Calculated properties

compound	case	functional	remark	in-plane IR intensity per cell (x + y) [km/mol]
Si(100)-(2×1) with 0.5 ML NH₂ and 0.5 ML H (one of each on every dimer, NH₂ all on one side of the row)	band of the Si-H stretch of SiH bonded to three Si (3 modes per cell) at the reacting site after the step N-H* + HfCl4 → N-HfCl3* + HCl, cell area 1.2 nm²	DFT-PBEsol	not checked against measurements; the product may have lower forms; rough, from few k-points	54